Calculated properties

1. C10H6As4O4 (Fmmm): r2SCAN+D3(BJ) formation enthalpy -0.12 eV per atom